Simulation summary

rhombohedral aluminum vanadium oxide AlVO3 [No. 148] by r2SCAN+U, with HSE06's ε∞ => highest phonon frequency at Γ with the non-analytical term correction 821 cm⁻¹, birefringence in the static limit 0.405
orthorhombic aluminum vanadium oxide Al2VO5 [No. 63] by r2SCAN+U, with HSE06's ε∞ => highest phonon frequency at Γ with the non-analytical term correction 945 cm⁻¹
monoclinic lithium molybdenum oxide Li4Mo3O8 [No. 5] by r2SCAN+U, with HSE06's ε∞ => highest phonon frequency at Γ with the non-analytical term correction 773 cm⁻¹, highest principal index of refraction 2.49
monoclinic Li2FeScSi4O12 [No. 5] by r2SCAN+U, with HSE06's ε∞ => highest phonon frequency at Γ with the non-analytical term correction 1175 cm⁻¹
α-CoV2O6 [No. 12] by r2SCAN+U, with HSE06's ε∞ => highest phonon frequency at Γ with the non-analytical term correction 987 cm⁻¹, birefringence in the static limit 1.234
monoclinic Ni3Mo2O8(TeO3) [No. 12] by r2SCAN+U, with HSE06's ε∞ => highest phonon frequency at Γ with the non-analytical term correction 984 cm⁻¹
monoclinic lanthanum samarium chromium oxide La3SmCr4O12 [No. 6] by r2SCAN+U, with HSE06's ε∞ => highest phonon frequency at Γ with the non-analytical term correction 727 cm⁻¹
Gd4Al4O11 [Pm] by r2SCAN+rVV10, with PBEsol's ε∞ => highest phonon frequency at Γ with the non-analytical term correction 753 cm⁻¹
orthorhombic barium copper oxide Ba2CuO3 [No. 71] by r2SCAN+rVV10, with HSE06's ε∞ => highest phonon frequency at Γ with the non-analytical term correction 575 cm⁻¹, total hyperbolic bandwidth 372 cm⁻¹
γ-Fe2WO6 by r2SCAN+U, with HSE06's ε∞ => highest phonon frequency at Γ with the non-analytical term correction 848 cm⁻¹, highest principal index of refraction 2.52
monoclinic scandium vanadium oxide ScV2O6 [No. 8] by r2SCAN+U, with HSE06's ε∞ => highest phonon frequency at Γ with the non-analytical term correction 974 cm⁻¹
α-Gd2Mo3O12 by r2SCAN+U, with HSE06's ε∞ => highest phonon frequency at Γ with the non-analytical term correction 966 cm⁻¹
triclinic bismuth tungsten oxide Bi17W3O34 [No. 1] by r2SCAN+U, with HSE06's ε∞ => highest phonon frequency at Γ with the non-analytical term correction 888 cm⁻¹, highest principal index of refraction 2.32
BiNiO(AsO4) [P-1] by r2SCAN+U, with HSE06's ε∞ => highest phonon frequency at Γ with the non-analytical term correction 886 cm⁻¹
orthorhombic FeSbO4 [No. 65] by r2SCAN+U, with HSE06's ε∞ => highest phonon frequency at Γ with the non-analytical term correction 794 cm⁻¹, dielectric factor 1/ε∞ − 1/ε0 in the Fröhlich coupling 0.147
orthorhombic ErVO3 by r2SCAN+U, with HSE06's ε∞ => highest phonon frequency at Γ with the non-analytical term correction 745 cm⁻¹
tetragonal gallium molybdenum oxide GaMoO4 [No. 109] by r2SCAN+U, with HSE06's ε∞ => highest phonon frequency at Γ with the non-analytical term correction 842 cm⁻¹
magnesiochromite (MgCr2O4) by r2SCAN+U, with HSE06's ε∞ => highest phonon frequency at Γ with the non-analytical term correction 741 cm⁻¹, Reststrahlen band width (Re ε < 0) within 770–1250 cm⁻¹ 0 cm⁻¹
orthorhombic sodium titanium fluoride NaTiF4 [No. 60] by r2SCAN+U, with HSE06's ε∞ => highest phonon frequency at Γ with the non-analytical term correction 691 cm⁻¹, birefringence in the static limit 0.119
triclinic Na2LiMn(CO3)(PO4) [No. 1] by r2SCAN+U, with HSE06's ε∞ => highest phonon frequency at Γ with the non-analytical term correction 1562 cm⁻¹
Fe3Al2Si3O12 garnet by r2SCAN+U, with HSE06's ε∞ => highest phonon frequency at Γ with the non-analytical term correction 1041 cm⁻¹
monoclinic barium manganese oxide Ba2MnO3 [No. 15] by r2SCAN+U, with HSE06's ε∞ => highest phonon frequency at Γ with the non-analytical term correction 612 cm⁻¹, birefringence in the static limit 0.514
orthorhombic manganese titanium oxide Mn2TiO4 [No. 74] by r2SCAN+U, with HSE06's ε∞ => highest phonon frequency at Γ with the non-analytical term correction 732 cm⁻¹, highest principal index of refraction 2.25
Sr3VO6 [Cmc21] by r2SCAN, with HSE06's ε∞ => highest phonon frequency at Γ with the non-analytical term correction 863 cm⁻¹